Relaxed structures from a DFT study of these cases:
- C on O's site with added H near the interface of amorphous Al2O3 on amorphous In3GaZn2O8
- C on O's site near the interface of amorphous Al2O3 on amorphous In3GaZn2O8

They can include metastable forms and reference structures, such as a clean host or a free molecule. Learned potentials proposed many of the starting structures, and made any amorphous part.

A periodic cell (Al52CGa10HIn30O157Zn20, charge +1), relaxed in r2SCAN:
271
Lattice="11 0 0 0 11 0 0 0 26.1985" pbc="T T T"
O 0.409 10.143 0.201
In 8.312 3.516 0.325
O 7.56 9.457 0.257
In 2.543 3.746 0.583
O 5.581 7.11 0.581
Zn 3.602 0.375 0.781
Zn 6.949 0.216 0.857
Ga 5.742 5.224 1.05
O 9.28 5.197 0.965
In 3.516 7.448 1.098
In 9.424 9.165 1.118
O 5.985 3.186 1.157
O 1.379 7.778 1.184
O 3.86 5.203 1.407
In 0.133 6.073 1.418
Zn 0.045 2.504 1.587
O 9.182 2.276 1.723
O 3.293 9.702 1.726
O 3.296 2.074 1.906
Zn 1.357 9.768 1.962
O 1.047 4.031 2.272
O 9.415 7.516 2.415
O 5.845 0.123 2.459
O 0.849 0.857 2.56
O 8.829 10.582 2.571
O 6.541 5.622 2.749
Zn 8.464 5.735 2.654
In 5.324 2.141 2.807
O 3.984 7.26 3.165
Zn 4.071 5.166 3.4
Ga 10.316 0.171 3.49
Ga 2.333 1.594 3.456
Zn 8.845 2.758 3.539
O 0.556 6.552 3.615
O 0.201 9.49 3.595
In 4.295 9.504 3.55
O 7.143 1.993 3.97
O 9.416 4.539 4.006
Ga 10.155 7.755 4.115
O 4.673 3.529 4.229
Zn 2.32 7.145 4.247
O 6.137 8.953 4.249
In 7.247 10.728 4.171
O 3.557 0.429 4.258
In 0.614 4.473 4.311
In 6.364 6.891 4.537
O 10.003 1.527 4.652
O 2.624 5.317 4.826
O 1.736 2.611 4.875
O 8.491 7.144 5.02
O 2.939 8.754 5.162
Zn 1.156 9.5 5.314
O 8.787 10.187 5.602
In 6.287 2.89 5.661
O 6.802 4.999 5.696
O 10.804 8.133 5.876
Zn 4.271 0.539 6.043
O 6.332 0.548 6.031
In 8.908 5.047 6.038
In 3.111 3.893 6.17
O 0.051 4.853 6.319
O 5.134 6.957 6.268
In 9.06 1.056 6.506
Zn 1.12 1.59 6.46
O 4.476 2.396 6.653
O 8.115 2.984 6.812
In 8.809 8.436 6.833
O 1.284 10.669 6.789
Zn 0.348 6.598 7.039
In 3.849 8.303 7.068
Zn 5.795 5.491 7.313
O 10.608 1.753 7.602
O 4.252 10.349 7.619
O 2.037 2.869 7.701
O 9.31 6.468 7.657
O 1.755 7.816 7.794
O 7.098 8.802 8
In 6.359 10.814 8.048
O 4.103 4.731 8.082
Ga 0.875 9.524 8.133
O 8.27 0.608 8.478
In 3.879 2.555 8.72
O 10.109 9.195 8.662
In 7.698 2.807 8.906
O 6.761 4.839 8.936
O 5.845 1.751 8.988
In 0.283 2.999 9.035
Zn 8.572 5.625 9.224
O 4.283 8.062 9.197
O 9.412 3.903 9.746
Zn 2.248 7.538 9.715
O 1.689 9.7 9.799
In 3.823 10.155 9.823
In 6.441 8.177 9.872
O 3.094 1.122 10.046
In 4.745 5.2 10.035
Ga 10.079 8.067 10.153
In 9.151 0.157 10.286
O 5.946 10.21 10.266
O 1.658 3.699 10.385
O 0.44 6.885 10.37
O 8.417 7.24 10.38
O 10.722 1.44 10.535
Zn 1.344 0.428 10.726
O 4.467 3.282 10.77
Zn 5.874 1.795 10.984
O 7.878 1.807 10.966
O 3.107 6.33 11.009
O 5.919 6.504 11.138
O 9.876 9.457 11.464
Ga 2.812 2.725 11.594
In 1.296 5.361 11.646
In 9.274 3.115 11.877
O 3.598 9.442 11.911
Zn 7.767 6.433 12.086
In 4.389 7.449 12.284
O 1.949 1.256 12.412
Zn 5.421 10.33 12.54
O 7.824 4.588 12.579
O 6.141 8.572 12.641
O 5.144 1.189 12.658
O 10.73 4.419 12.662
O 2.62 4.12 12.807
Ga 10.021 8.608 13.123
O 9.853 1.663 13.411
O 0.58 7.608 13.356
In 2.149 9.282 13.394
O 8.569 7.578 13.504
Ga 0.639 1.159 13.704
O 3.351 7.6 14.034
O 5.343 3.824 14.112
Al 7.074 4.222 14.105
Ga 5.68 1.955 14.204
Al 0.156 4.061 14.323
O 7.443 2.519 14.449
Zn 3.525 4.411 14.401
In 7.006 8.565 14.513
C 0.689 10.398 14.559
O 10.3 9.722 14.665
O 6.253 10.507 14.668
O 0.958 2.605 14.838
O 1.319 5.263 14.871
Al 0.8 6.914 14.988
O 9.657 4.232 15.292
O 7.243 5.554 15.315
In 9.067 1.671 15.366
H 4.041 10.086 15.616
O 3.251 9.539 15.716
O 10.183 7.1 15.781
O 3.996 5.784 15.893
Al 8.969 5.762 15.89
Al 3.666 7.618 15.868
O 5.646 7.667 15.906
O 5.194 1.556 15.977
Al 6.222 0.114 16.309
O 2.973 3.506 16.329
O 1.925 7.196 16.293
Al 9.893 8.832 16.267
Al 1.702 10.397 16.332
Al 5.726 5.84 16.415
O 8.131 8.645 16.456
Al 1.279 2.565 16.642
Al 2.227 5.235 16.589
O 7.899 0.476 16.733
O 2.082 1.012 16.863
O 10.443 2.025 16.908
Al 4.501 2.879 17.003
O 0.275 9.574 17.108
O 5.72 4.185 17.247
O 0.635 4.28 17.186
Al 9.869 3.659 17.435
Al 6.631 8.305 17.438
O 5.535 9.854 17.354
O 8.879 5.188 17.556
O 8.071 2.875 17.779
O 6.663 6.453 17.913
O 3.93 7.756 17.852
Al 7.29 4.43 18.106
O 2.616 10.165 18.256
Al 7.966 1.227 18.359
O 2.539 5.342 18.362
Al 4.162 9.391 18.387
O 4.199 1.991 18.473
Al 2.547 1.045 18.746
O 1.463 2.533 18.757
Al 0.871 9.56 18.816
Al 2.767 6.959 18.931
Al 1.16 4.377 19.083
O 6.504 0.591 19.156
O 6.908 8.584 19.198
O 10.182 3.483 19.255
O 1.372 7.946 19.271
O 9.345 0.86 19.397
O 10.2 9.067 19.424
Al 10.898 1.843 19.515
O 0.061 5.721 19.544
O 0.831 0.207 19.577
Al 7.246 6.835 19.662
O 7.506 4.717 19.858
Al 5.08 1.514 19.968
Al 9.446 5.02 20.034
Al 10.683 7.407 19.997
O 8.936 6.791 20.064
O 4.588 9.345 20.153
Al 6.421 9.984 20.318
Al 9.494 10.356 20.333
O 3.381 0.822 20.418
O 3.511 6.761 20.519
O 5.981 6.402 20.84
O 5.918 2.823 20.941
O 1.921 4.283 20.852
O 7.987 10.218 21.128
O 0.466 1.928 21.259
Al 6.143 4.643 21.286
Al 4.867 7.746 21.311
O 5.592 0.345 21.403
Al 0.965 0.222 21.511
Al 3.796 10.42 21.531
Al 2.99 5.49 21.606
O 2.057 9.819 21.555
O 9.788 4.678 21.749
O 0.126 7.426 21.714
O 10.419 10.454 21.802
O 6.215 8.757 21.965
Al 1.424 3.102 22.072
O 4.406 4.573 22.18
Al 6.468 1.681 22.269
Al 1.706 8.163 22.412
Al 0.168 5.763 22.589
O 3.661 8.332 22.563
O 8.156 2.156 22.674
Al 7.589 9.514 22.696
O 7.18 4.787 22.808
O 1.965 6.327 22.762
Al 8.732 3.879 22.912
O 2.82 2.406 22.958
O 0.732 4.077 23.309
O 3.989 10.905 23.334
O 1.042 0.456 23.453
Al 4.174 3.405 23.497
O 9.021 8.862 23.511
Al 10.477 9.99 23.483
O 7.061 0.009 23.642
O 5.603 2.36 23.681
Al 2.678 0.899 23.899
O 0.784 8.821 23.893
O 10.149 5.925 24.031
O 5.05 6.446 23.995
Al 8.411 1.283 24.248
Al 6.574 5.725 24.217
Al 4.156 7.891 24.198
Al 5.413 10.767 24.394
Al 9.323 7.364 24.504
O 9.836 0.307 24.593
O 9.309 3.446 24.55
O 7.603 7.059 24.842
O 5.408 9.058 24.817
Al 10.994 4.105 24.904
O 4.023 3.398 25.273
O 2.84 8.042 25.346
Al 0.525 0.723 25.366
O 2.348 0.771 25.581
Al 5.689 2.585 25.602
O 6.578 4.561 25.554
O 7.458 1.759 25.666
Al 1.05 8.459 25.66
O 5.187 0.754 25.85
O 0.407 2.473 25.824
Al 6.576 8.166 25.822
O 10.279 7.855 25.888
O 1.07 5.05 25.969

A periodic cell (Al52CGa10HIn30O157Zn20, charge +1), relaxed in r2SCAN:
271
Lattice="11 0 0 0 11 0 0 0 26.1985" pbc="T T T"
O 0.313 10.07 0.215
O 7.524 9.477 0.258
In 8.213 3.52 0.418
O 5.511 7.157 0.61
In 2.537 3.747 0.656
Zn 6.925 0.246 0.817
Zn 3.58 0.344 0.787
O 9.215 5.184 0.995
Ga 5.711 5.274 1.052
In 3.443 7.452 1.109
In 9.382 9.109 1.092
O 5.962 3.2 1.161
O 1.297 7.738 1.165
O 3.837 5.218 1.427
In 0.08 6.027 1.427
Zn 0.032 2.413 1.637
O 9.164 2.235 1.712
O 3.264 9.672 1.737
O 3.285 2.039 1.921
Zn 1.329 9.722 1.96
O 1.025 3.971 2.272
O 5.842 0.112 2.433
O 9.447 7.486 2.41
O 0.858 0.784 2.568
O 8.854 10.523 2.577
O 6.527 5.641 2.745
Zn 8.46 5.723 2.71
In 5.321 2.122 2.803
O 3.938 7.266 3.163
Zn 4.125 5.197 3.426
Ga 10.321 0.087 3.527
Ga 2.334 1.532 3.474
Zn 8.869 2.737 3.535
O 0.577 6.507 3.616
O 0.244 9.436 3.635
In 4.296 9.457 3.556
O 7.161 1.972 3.931
O 9.449 4.512 4.008
Ga 10.208 7.733 4.118
In 7.274 10.702 4.14
O 4.711 3.535 4.218
O 6.164 8.926 4.204
O 3.555 0.369 4.271
In 0.654 4.431 4.319
Zn 2.317 7.123 4.292
O 10.057 1.521 4.601
In 6.436 6.891 4.556
O 2.654 5.29 4.829
O 1.781 2.573 4.89
O 8.559 7.135 5.012
O 2.961 8.72 5.216
Zn 1.198 9.496 5.364
In 6.334 2.876 5.625
O 8.879 10.172 5.552
O 6.879 4.989 5.66
O 10.876 8.095 5.903
Zn 4.328 0.485 6.036
O 6.364 0.488 5.972
In 8.976 5.003 6.057
In 3.173 3.871 6.165
O 5.162 6.907 6.233
O 0.117 4.828 6.314
In 9.189 1.048 6.465
Zn 1.203 1.583 6.524
O 4.535 2.354 6.605
O 8.159 2.951 6.739
In 8.911 8.413 6.826
O 1.222 10.652 6.86
Zn 0.414 6.555 7.061
In 3.906 8.239 7.097
Zn 5.891 5.476 7.285
O 10.645 1.952 7.542
O 4.329 10.285 7.602
O 2.147 2.84 7.736
O 9.392 6.437 7.655
O 1.808 7.739 7.871
O 7.187 8.729 7.937
O 4.207 4.699 8.047
In 6.469 10.755 7.974
Ga 0.962 9.45 8.198
O 8.389 0.552 8.372
In 4.029 2.544 8.684
In 7.806 2.775 8.831
O 10.211 9.176 8.812
O 5.975 1.707 8.899
O 6.87 4.83 8.886
In 0.409 3.025 9.092
Zn 8.669 5.615 9.249
O 4.414 7.976 9.188
O 9.476 3.861 9.708
Zn 2.34 7.49 9.81
O 1.864 9.65 9.812
In 4.008 10.088 9.82
In 6.601 8.151 9.857
O 3.315 1.086 10.019
In 4.874 5.227 9.991
In 9.316 0.08 10.151
O 6.14 10.197 10.159
O 10.902 1.352 10.41
O 1.869 3.716 10.402
O 8.55 7.216 10.414
Ga 10.201 8.069 10.355
Zn 1.536 0.438 10.563
O 0.578 6.923 10.639
O 4.702 3.279 10.708
Zn 5.989 1.601 10.893
O 7.983 1.677 10.852
O 3.241 6.263 11.047
O 6.067 6.499 11.114
Ga 3.097 2.801 11.543
O 9.89 9.538 11.534
In 9.203 3.009 11.819
In 1.437 5.297 11.823
O 3.861 9.425 11.863
Zn 7.894 6.465 12.159
O 2.135 1.312 12.285
In 4.542 7.433 12.271
O 10.895 3.901 12.443
O 7.975 4.59 12.6
O 5.324 1.218 12.663
O 6.297 8.525 12.704
Zn 5.546 10.313 12.739
O 2.867 4.05 12.888
O 9.894 1.396 13.313
Ga 9.918 9.038 13.322
O 8.744 7.611 13.542
C 2.26 0.591 13.603
In 2.549 9.472 13.561
Ga 0.64 1.581 13.675
O 0.791 5.795 13.901
O 0.633 8.568 13.868
O 3.433 7.554 13.985
Al 10.899 4.327 14.139
H 3.028 1.078 14.207
Ga 5.864 2.078 14.177
O 5.66 3.928 14.194
Al 7.508 4.261 14.274
Zn 3.846 4.535 14.357
O 7.657 2.462 14.496
In 7.108 8.495 14.605
O 6.332 10.454 14.666
O 0.836 3.007 14.8
Al 0.716 7.158 14.94
O 9.454 9.992 14.879
O 9.391 4.56 15.012
In 9.043 1.107 15.262
O 7.234 5.747 15.352
O 2.987 9.382 15.702
Al 3.612 7.629 15.841
O 5.194 1.586 15.901
O 4.02 5.762 15.906
O 10.194 7.274 15.896
Al 8.929 6.009 15.97
O 5.574 7.698 15.966
O 1.897 6.87 16.182
Al 6.085 0.071 16.277
O 2.951 3.517 16.331
Al 9.752 8.973 16.334
Al 5.736 5.867 16.408
Al 1.179 2.653 16.548
O 8.059 8.474 16.634
Al 1.913 10.393 16.567
O 10.336 2.069 16.714
Al 2.334 5.193 16.711
O 7.754 0.403 16.819
O 1.984 1.09 16.784
Al 4.499 2.87 16.962
O 0.29 9.713 16.996
O 0.589 4.343 17.079
O 5.698 4.184 17.223
Al 9.735 3.597 17.417
O 5.446 9.859 17.396
O 8.834 5.169 17.532
Al 6.511 8.294 17.5
O 7.998 2.887 17.854
O 3.786 7.77 17.872
O 6.574 6.427 17.977
Al 7.22 4.458 18.129
O 2.592 10.262 18.268
Al 7.856 1.233 18.375
Al 4.098 9.39 18.412
O 4.16 2.011 18.453
O 2.499 5.325 18.462
O 1.38 2.574 18.742
Al 2.506 1.153 18.76
Al 0.746 9.621 18.778
Al 2.659 6.977 18.978
Al 1.044 4.397 19.082
O 6.417 0.612 19.199
O 10.161 3.509 19.204
O 1.271 8.011 19.2
O 6.765 8.576 19.258
O 10.082 9.115 19.326
O 9.282 0.891 19.38
Al 10.835 1.864 19.54
O 10.976 5.777 19.468
O 0.766 0.237 19.564
Al 7.149 6.836 19.707
O 7.448 4.762 19.88
Al 5.029 1.564 19.994
Al 9.373 5.056 19.983
Al 10.591 7.448 19.952
O 8.857 6.832 20.058
O 4.481 9.382 20.18
Al 6.322 10.016 20.336
Al 9.402 10.382 20.313
O 3.299 0.912 20.429
O 3.377 6.81 20.572
O 1.788 4.321 20.89
O 5.871 6.415 20.88
O 5.866 2.855 20.976
O 7.905 10.245 21.117
O 0.398 1.934 21.268
Al 6.078 4.659 21.333
Al 4.771 7.779 21.344
O 5.504 0.389 21.415
Al 0.902 0.227 21.513
O 2.01 9.844 21.544
Al 3.732 10.502 21.523
Al 2.884 5.51 21.648
O 9.783 4.655 21.654
O 0.078 7.456 21.658
O 10.357 10.441 21.766
O 6.116 8.803 21.99
Al 1.319 3.123 22.102
O 4.307 4.592 22.205
Al 6.456 1.697 22.325
Al 1.641 8.178 22.41
Al 0.051 5.775 22.555
O 3.561 8.316 22.603
O 8.12 2.298 22.7
Al 7.489 9.588 22.703
O 7.127 4.868 22.835
O 1.831 6.322 22.807
O 2.714 2.441 23.012
Al 8.758 4.1 22.991
O 0.588 4.069 23.347
O 3.918 10.934 23.324
O 0.975 0.456 23.439
Al 4.092 3.425 23.525
O 8.917 8.905 23.497
Al 10.381 10.003 23.459
O 6.965 0.097 23.591
O 5.534 2.408 23.697
O 9.758 5.889 23.798
Al 2.603 0.899 23.909
O 0.692 8.832 23.875
O 4.941 6.452 24.044
Al 6.484 5.771 24.241
Al 4.08 7.917 24.228
Al 8.503 1.524 24.279
Al 9.178 7.38 24.447
Al 5.351 10.811 24.376
O 9.785 0.331 24.585
O 9.291 3.358 24.609
O 5.324 9.104 24.834
O 7.482 7.12 24.857
Al 0.017 3.864 24.983
O 3.955 3.398 25.306
Al 0.482 0.615 25.383
O 2.753 8.041 25.354
O 2.298 0.633 25.58
Al 5.637 2.599 25.602
O 6.528 4.604 25.572
Al 0.964 8.414 25.637
O 7.411 1.79 25.665
O 5.137 0.779 25.847
O 10.21 7.774 25.811
Al 6.489 8.222 25.847
O 0.408 2.341 25.87
O 0.983 4.965 25.974

A periodic cell (Al52CGa10HIn30O157Zn20, charge +3), relaxed in r2SCAN:
271
Lattice="11 0 0 0 11 0 0 0 26.1985" pbc="T T T"
O 0.318 10.043 0.229
O 7.551 9.457 0.285
In 8.253 3.457 0.472
In 2.58 3.766 0.653
O 5.584 7.162 0.674
Zn 6.896 0.201 0.826
Zn 3.579 0.359 0.776
O 9.257 5.112 1.082
Ga 5.769 5.27 1.056
In 3.503 7.464 1.095
In 9.411 9.108 1.106
O 6.007 3.167 1.196
O 1.347 7.714 1.172
O 3.887 5.23 1.424
In 0.108 6.019 1.4
Zn 0.085 2.439 1.626
O 3.291 9.684 1.743
O 9.23 2.22 1.818
O 3.325 2.048 1.923
Zn 1.356 9.704 1.943
O 1.083 3.987 2.286
O 9.476 7.464 2.407
O 5.88 0.101 2.499
O 0.884 0.801 2.599
O 8.899 10.496 2.675
In 5.357 2.119 2.845
O 6.564 5.616 2.794
Zn 8.499 5.704 2.755
O 4.019 7.29 3.174
Zn 4.171 5.219 3.394
Ga 2.365 1.553 3.462
In 4.385 9.527 3.52
Ga 10.38 0.113 3.569
O 0.259 9.423 3.6
Zn 8.988 2.686 3.65
O 0.608 6.503 3.656
O 7.227 1.968 3.956
O 9.559 4.486 4.124
Ga 10.223 7.731 4.103
O 4.744 3.566 4.242
In 7.354 10.726 4.227
O 3.623 0.44 4.282
In 0.723 4.45 4.345
Zn 2.378 7.166 4.259
O 6.196 8.981 4.315
In 6.425 6.922 4.531
O 10.146 1.466 4.787
O 2.662 5.336 4.832
O 1.816 2.602 4.888
O 8.549 7.112 5
O 3.038 8.777 5.203
Zn 1.253 9.458 5.271
In 6.504 2.802 5.696
O 6.889 4.908 5.727
O 8.882 10.201 5.719
O 10.886 8.081 5.87
Zn 4.407 0.524 6.028
In 3.36 3.867 6.008
O 6.426 0.532 6.068
In 8.963 5.03 6.078
O 5.22 6.954 6.257
Zn 1.327 1.579 6.537
O 4.665 2.39 6.64
O 0.157 4.739 6.609
In 9.468 0.935 6.742
O 0.991 10.686 6.683
O 8.398 2.895 6.829
In 8.864 8.418 6.851
Zn 0.404 6.619 7.051
In 3.987 8.348 7.086
Zn 5.867 5.481 7.281
O 2.222 2.981 7.588
O 9.338 6.446 7.612
O 4.3 10.431 7.656
O 1.85 7.782 7.789
O 7.113 8.813 7.976
Ga 0.884 9.421 8.027
O 10.966 1.703 8.085
O 4.191 4.773 8.061
In 6.475 10.849 8.091
In 0.431 3.72 8.547
O 8.431 0.628 8.617
In 4.06 2.635 8.646
O 10.178 9.02 8.592
In 7.801 2.838 8.859
O 6.831 4.82 8.91
O 5.957 1.774 9.035
Zn 8.519 5.774 9.213
O 4.301 8.147 9.205
Zn 1.076 0.902 9.615
O 9.522 4.086 9.604
O 1.677 9.998 9.577
Zn 2.354 7.537 9.698
In 3.772 10.3 9.838
O 2.966 1.371 9.943
In 6.506 8.228 9.865
In 4.849 5.292 9.991
Ga 10.144 8.18 10.269
O 5.972 10.241 10.253
O 1.447 3.954 10.378
O 8.498 7.296 10.401
In 9.127 0.345 10.573
O 0.591 7.092 10.574
O 4.502 3.378 10.71
O 10.798 1.531 10.973
Zn 5.926 1.997 11.048
O 7.936 2.084 10.969
O 3.24 6.359 10.99
O 6.051 6.552 11.097
Ga 2.755 2.906 11.336
O 9.77 9.59 11.426
In 9.28 3.523 11.634
In 1.456 5.559 11.844
O 3.713 9.53 11.866
Zn 7.914 6.691 12.238
In 4.532 7.45 12.277
Zn 5.649 10.303 12.375
O 2.205 1.409 12.459
O 5.494 1.13 12.658
O 6.25 8.551 12.737
Ga 0.316 1.541 12.819
O 2.677 4.137 12.76
O 8.097 4.808 12.759
O 10.682 3.277 13.118
O 10.026 0.377 13.39
Ga 9.921 9.427 13.365
O 8.781 7.888 13.482
O 0.336 5.882 13.628
In 2.568 9.473 13.569
C 2.664 1.55 13.833
O 0.629 8.735 13.845
O 3.382 7.556 13.909
H 3.159 0.563 14.096
Zn 3.779 3.309 14.124
O 5.723 3.597 14.166
Ga 6.13 1.726 14.278
Al 7.487 4.151 14.338
O 1.422 1.648 14.523
O 7.899 2.342 14.458
Al 10.822 4.408 14.466
In 7.176 8.617 14.632
O 6.508 10.606 14.747
Al 0.619 7.188 14.789
O 9.29 9.788 15.173
In 9.151 0.894 15.318
O 9.32 4.472 15.396
O 7.185 5.638 15.379
O 3.012 9.425 15.619
O 0.918 4.21 15.833
Al 3.609 7.553 15.76
O 4.034 5.749 15.858
O 1.888 6.831 15.919
O 10.234 7.16 15.907
O 5.617 7.682 15.906
O 5.359 1.496 16.044
Al 1.35 2.446 16.195
O 3.1 3.329 16.199
Al 8.76 6.141 16.189
Al 6.199 0.002 16.439
Al 2.44 5.104 16.371
Al 5.683 5.786 16.37
O 10.459 2.154 16.467
Al 9.792 8.793 16.522
Al 1.948 10.322 16.628
O 8.13 8.021 16.744
O 2.032 1.008 16.948
O 7.88 0.261 16.969
Al 4.577 2.769 16.999
O 0.344 9.627 17.027
Al 9.513 3.527 17.191
O 5.671 4.133 17.239
O 5.48 9.738 17.42
Al 6.492 8.145 17.514
O 8.783 5.164 17.702
O 7.925 2.827 17.783
O 3.723 7.705 17.779
O 6.468 6.337 18.013
Al 7.141 4.423 18.177
O 2.279 5.241 18.177
O 2.616 10.15 18.311
Al 7.856 1.203 18.445
Al 4.109 9.278 18.419
O 4.164 1.993 18.514
Al 2.504 1.149 18.782
O 1.407 2.609 18.75
Al 2.598 6.85 18.849
Al 0.802 9.573 18.813
O 10.185 3.485 18.968
O 6.396 0.569 19.201
Al 1.123 4.331 19.223
O 1.253 7.925 19.177
O 6.757 8.497 19.267
O 10.092 9.09 19.294
O 9.305 0.908 19.41
O 0.79 0.229 19.536
Al 10.862 1.872 19.493
O 0.027 5.703 19.5
Al 7.145 6.77 19.732
O 7.417 4.688 19.914
Al 9.371 4.995 19.853
Al 10.591 7.396 19.939
Al 5.016 1.522 20.037
O 8.87 6.773 19.993
O 4.482 9.314 20.178
Al 6.325 9.953 20.34
Al 9.42 10.363 20.3
O 3.394 6.69 20.435
O 3.27 0.876 20.471
O 1.881 4.259 20.9
O 5.883 6.364 20.918
O 5.864 2.798 21.02
O 7.918 10.203 21.098
O 0.419 1.931 21.233
Al 4.772 7.73 21.282
O 5.498 0.33 21.419
Al 6.09 4.605 21.366
Al 0.932 0.214 21.483
O 2.013 9.788 21.529
Al 3.737 10.451 21.522
O 9.777 4.596 21.569
Al 2.93 5.496 21.646
O 0.045 7.441 21.648
O 10.385 10.421 21.741
O 6.119 8.76 21.974
Al 1.358 3.073 22.116
O 4.332 4.577 22.244
Al 6.474 1.635 22.353
Al 1.621 8.136 22.394
Al 0.027 5.734 22.491
O 3.566 8.191 22.564
O 8.138 2.259 22.706
O 1.808 6.282 22.749
Al 7.495 9.548 22.691
O 7.141 4.823 22.858
O 2.744 2.418 23.046
Al 8.784 4.071 22.961
O 0.573 4.032 23.315
O 3.918 10.861 23.332
O 0.994 0.442 23.41
Al 10.394 9.983 23.435
O 8.933 8.882 23.491
O 6.963 0.057 23.578
Al 4.127 3.399 23.554
O 5.556 2.361 23.729
O 9.749 5.85 23.746
Al 2.619 0.857 23.902
O 0.701 8.808 23.871
O 4.96 6.393 24.153
Al 4.106 7.871 24.209
Al 8.547 1.526 24.293
Al 6.521 5.731 24.266
Al 9.212 7.349 24.43
Al 5.362 10.769 24.377
O 9.809 0.304 24.577
O 9.303 3.335 24.615
O 5.352 9.06 24.829
O 7.52 7.09 24.866
Al 0.034 3.828 24.963
O 4 3.375 25.338
O 2.78 8.029 25.344
Al 0.487 0.588 25.376
O 2.299 0.597 25.573
Al 5.677 2.566 25.626
O 6.588 4.578 25.615
Al 0.988 8.383 25.629
O 7.452 1.749 25.695
O 10.242 7.722 25.817
Al 6.529 8.195 25.845
O 5.166 0.735 25.863
O 0.407 2.311 25.87
O 0.998 4.93 25.959
